Simulation summary

Calculations on SnV4O12 (space group C2) with r2SCAN yield a rigidity modulus of 23 GPa and a Young's modulus of 59 GPa.
With r2SCAN, we obtain for the (0001) face of CrSi2-type TaGe2 a work function Φ of 4.43 eV.